{"compound": "SiC", "space_group": "#186", "system": "6H polytype, [10-10] uniaxial tension, all other stress components zero", "method": "RPBE", "tensile stress (true) at 1% extension [GPa]": 4.44, "tensile stress (true) at 2.5% extension [GPa]": 10.9, "tensile stress (true) at 5% extension [GPa]": 20.8, "tensile stress (true) at 7.5% extension [GPa]": 29.5, "tensile stress (true) at 10% extension [GPa]": 36.9, "tensile stress (true) at 12.5% extension [GPa]": 42.6}
{"compound": "Nb", "space_group": "#229", "system": "Al_Nb at the 1/2⟨111⟩ screw dislocation, slip vector 1/2⟨111⟩, line sense along ⟨111⟩, one defect per 8.5 Å of dislocation length", "method": "DFT (PBEsol)", "shortest interatomic distance to Al at the core [Å]": 2.74, "Löwdin atomic charge of Al at the dislocation core [e]": -0.58, "core-centre distance of the minimum-energy site [Å]": 3.2, "ΔV/V (Voronoi) of its most favorable site in the clean core [%]": 0.8}
{"compound": "amorphous In-Zn oxide (In:Zn = 1:2)", "system": "In atom (bonded to 5 O at 2.04 to 2.18 Å), defect-free, quenched sample 4", "method": "HSE06 on r2SCAN geometries", "remark": "such values missed their lab check, which had only other elements; a learned potential made the glass", "C_Q (e²qQ/h) of ¹¹⁵In [MHz]": 127}
{"compound": "α-cristobalite SiO2(101) with 4.9 single silanols per nm²", "system": "band of the C-H stretch of CH bonded to two C and Hf (4 modes per cell) at the reacting site after the step O-H* + Hf(MeCp)2Me(OMe) → O-Hf(MeCp)Me(OMe)* + MeCpH, 1.6 nm² cell", "method": "rev-vdW-DF2", "remark": "not checked against measurements; the product may have lower forms", "infrared intensity I⊥ (per cell, field perpendicular to the surface plane) [km/mol]": 24}
{"compound": "one V atom on suspended single-layer 1H-WSe2 with one O substituting for Se on the upper side", "system": "adsorption site on approach from below", "method": "r2SCAN+rVV10", "atoms-in-molecules (AIM) charge on V [e]": 0.85, "Hirshfeld atomic spin moment, V [Bohr magnetons]": 3.40, "total magnetic moment [Bohr magnetons]": 5, "nearest-neighbor V–Se distance [Å]": 2.43, "nearest-neighbor V–W distance [Å]": 3.00}
{"compound": "solution-phase oxidation by ClO⁻ of the Si–Si linkage in Si(SiH3)3–SiH3 (a cluster mimicking silicon, with water as solvent)", "system": "reactants plus 3 explicit H2O, etchant conc. 1 M, multistep oxidative route", "method": "B3LYP-D4/C-PCM", "remark": "this method missed its lab check; only the oxidant's O transfer was searched, and its Cl transfer may be much faster", "rise in G at 25 °C evaluated between the same two points as the ωB97M-V barrier [kJ/mol]": 62.5}
{"compound": "amorphous In-Ga-Zn oxide (In:Ga:Zn = 1:4:1)", "system": "O atom (bonded to 1 In, 1 Ga and 1 Zn at 1.86 to 2.11 Å), defect-free, quenched sample 8", "method": "DFT (r2SCAN)", "remark": "such values missed their lab check; a learned potential made the glass", "C_Q (e²qQ/h) of ¹⁷O [MHz]": 4.15, "ηQ": 0.33}
{"compound": "the reaction TaF5* + H* → TaF4* + HF* on Al-terminated Al3Ta(110) precovered with 17.2 H per nm²", "system": "1.4 nm² cell", "method": "RPBE//rev-vdW-DF2", "remark": "the surface itself rearranges; the barrier may be too high, as the path starts above the reactants' lowest state; the layer rearranges into a higher form than its reference, and a lower one may exist; the search may have missed a lower arrangement of the layer; may include a further rebuilding of the surface; only an estimate, as no saddle converged", "activation barrier from reactants adsorbed at infinite separation [eV]": 4.36}